DFT results

LAK on r²SCAN geometries run on InGaZnO₄ (amorphous, quench rate = 270 K/ps), In atom (bonded to 6 O; 2.55 Å from the defect) at an O vacancy (charge +2; the missing O was bonded to 3 In and 1 Zn; nearest metals In at 1.8 Å, Zn at 2.2 Å, In at 2.4 Å, In at 2.6 Å and Zn at 3.3 Å) (remark: such values missed their lab check, which had only other elements; a learned potential made the glass; includes a lasting rearrangement of the glass) finished: quadrupole coupling constant C_Q of ¹¹⁵In = -309 MHz